{"formula": "hydroxylated hexagonal (wurtzite) ZnO(10-10) with terminal OH at 3.0, bridging OH at 3.0 and H2O at 3.0 per nm²", "case": "Ti atom (in C9H21O3Ti; bonded to 3 O, and to O of the surface) of the adsorbed product of the step O-H* + Ti(OiPr)4 → O-Ti(OiPr)3* + iPrOH, coverage = 0.75/nm2", "xc": "r²SCAN ΔSCF on r²SCAN+rVV10 geometries", "remark": "not checked against measurements; the product may have lower forms; less sure, as electrons probably drifted into a level that the hole pulls down; less sure for a transition metal in a compound", "core-level Ti 2p3/2 binding-energy shift (relative to Ti bonded to 4 O in gaseous Ti(OiPr)4) [eV]": -0.95, "final-state (screening) part of the Ti 2p3/2 shift (relative to Ti bonded to 4 O in gaseous Ti(OiPr)4) [eV]": -0.79}
{"formula": "bare C54-phase TiSi2(001)", "case": "surface Ti atom (bonded to 8 Si, and to N of the adsorbate; 0.1 Å above the adsorbate-free surface's top heavy atom; one of 2 alike) beside reacted TiCp(NMe2)3 (split into C6H18N3Ti (on Si and Ti) and C5H5 (on Ti)), coverage = 0.64/nm2", "xc": "RPBE ΔSCF on r²SCAN+rVV10 geometries", "remark": "its lab check passed, but had no case like this; the thin slab distorts; the surface is metastable, as it has a lower form; other products may be lower", "core-level Ti 2p3/2 binding-energy shift (relative to the substrate's own line) [eV]": 0.68}
{"formula": "bare TiN(100)", "case": "surface Ti atom (bonded to 5 N, and to N of the adsorbate; 0.2 Å above the adsorbate-free surface's top heavy atom) beside the adsorbed product of the step SiMe3(NHSiMe3) → SiMe3* + NHSiMe3*, coverage 0.86 per nm²", "xc": "PBEsol ΔSCF on r²SCAN+rVV10 geometries", "remark": "its lab check passed, but had no case like this; the program warned about the relaxation's electronic state; the product may have lower forms", "core-level Ti 2p3/2 binding-energy shift (relative to the substrate's own line) [eV]": 0.47}
{"formula": "clean Ir(111) surface", "case": "Ti atom (bonded to 4 I, and to 4 Ir of the surface) of intact adsorbed TiI4, coverage = 0.98/nm2", "xc": "r²SCAN ΔSCF on r²SCAN+rVV10 geometries", "remark": "not checked against measurements; partly dissociated, with a bond stretched by over 18%; at best metastable, as a reacted form is lower; less sure for a transition metal in a compound", "core-level Ti 2p3/2 binding-energy shift (relative to Ti bonded to 4 I in gaseous titanium tetraiodide, after adding the adsorbate-free surface's work function) [eV]": -3.05, "initial-state part of the Ti 2p3/2 shift (relative to Ti bonded to 4 I in gaseous titanium tetraiodide, after adding the adsorbate-free surface's work function) [eV]": -0.44, "final-state (screening) part of the Ti 2p3/2 shift (relative to Ti bonded to 4 I in gaseous titanium tetraiodide, after adding the adsorbate-free surface's work function) [eV]": -2.61}
{"formula": "OH-terminated anatase TiO2(001) (4.7 terminal OH nm⁻²)", "case": "Ti atom (in I3Ti; bonded to 3 I, and to 2 O of the surface) of the adsorbed product of the step O-H* + TiI4 → O-TiI3* + HI, coverage = 0.78/nm2", "xc": "HSE06 ΔSCF on r²SCAN+rVV10 geometries", "remark": "its lab check passed, but had no case like this; the real surface's full reconstruction is left out; the product may have lower forms; less sure for a transition metal in a compound", "core-level Ti 2p3/2 binding-energy shift (relative to the substrate's own line) [eV]": -1.46}
{"formula": "Si(100)-(2×1) with one OH and one H coadsorbed on each dimer in a non-alternating arrangement along the row", "case": "Ti atom (bonded to 4 O, and to O of the surface) of intact adsorbed Ti(OMe)4, coverage = 0.85/nm2", "xc": "PBEsol ΔSCF on r²SCAN+rVV10 geometries", "remark": "not checked against measurements; the surface is metastable, as it has a lower form; at best metastable, as a reacted form is lower; less sure, as electrons probably drifted into a level that the hole pulls down; less sure for a transition metal in a compound", "core-level Ti 2p3/2 binding-energy shift (relative to Ti bonded to 4 O in gaseous Ti(OMe)4) [eV]": -0.86}
{"formula": "bare (0001)-oriented β-Si3N4 surface", "case": "Ti atom (bonded to 4 O, and to N of the surface) of intact adsorbed Ti(OiPr)4, coverage = 0.67/nm2", "xc": "r²SCAN ΔSCF on r²SCAN+rVV10 geometries", "remark": "not checked against measurements; the surface is metastable, as it has a lower form; less sure, as electrons probably drifted into a level that the hole pulls down; less sure for a transition metal in a compound", "core-level Ti 2p3/2 binding-energy shift (relative to Ti bonded to 4 O in gaseous Ti(OiPr)4) [eV]": 0.75, "final-state (screening) part of the Ti 2p3/2 shift (relative to Ti bonded to 4 O in gaseous Ti(OiPr)4) [eV]": -1.71}
{"formula": "Si0.5Ge0.5(100) with Si–OH and Ge–H on every dimer, alternating sides along the dimer row", "case": "Ti atom (in Cl3Ti; bonded to 3 Cl, and to O of the surface) of the adsorbed product of the step O-H* + TiCl4 → O-TiCl3* + HCl, coverage = 0.82/nm2", "xc": "PBEsol ΔSCF on r²SCAN+rVV10 geometries", "remark": "not checked against measurements; one random arrangement of the alloy; the product may have lower forms; less sure, as electrons probably drifted into a level that the hole pulls down; less sure for a transition metal in a compound", "core-level Ti 2p3/2 binding-energy shift (relative to Ti bonded to 4 Cl in gaseous TiCl4) [eV]": -3.55}
{"formula": "clean (10-10)-oriented AlN surface", "case": "Ti atom (in Cl3Ti; bonded to 3 Cl, and to 2 N of the surface) of the adsorbed product of the step TiCl4 → TiCl3* + Cl*, coverage = 1.08/nm2", "xc": "HSE06 ΔSCF on r²SCAN+rVV10 geometries", "remark": "not checked against measurements; the product may have lower forms; less sure, as electrons probably drifted into a level that the hole pulls down; less sure for a transition metal in a compound", "core-level Ti 2p3/2 binding-energy shift (relative to Ti bonded to 4 Cl in gaseous TiCl4) [eV]": -3.29}
{"formula": "clean Ru(0001) surface", "case": "Ti atom (bonded to 4 O) of intact adsorbed Ti(OiPr)4, coverage = 0.63/nm2", "xc": "r²SCAN ΔSCF on r²SCAN+rVV10 geometries", "remark": "not checked against measurements; less sure for a transition metal in a compound", "core-level Ti 2p3/2 binding-energy shift (relative to Ti bonded to 4 O in gaseous Ti(OiPr)4, after adding the adsorbate-free surface's work function) [eV]": -1.31, "initial-state part of the Ti 2p3/2 shift (relative to Ti bonded to 4 O in gaseous Ti(OiPr)4, after adding the adsorbate-free surface's work function) [eV]": 2.10, "final-state (screening) part of the Ti 2p3/2 shift (relative to Ti bonded to 4 O in gaseous Ti(OiPr)4, after adding the adsorbate-free surface's work function) [eV]": -3.41}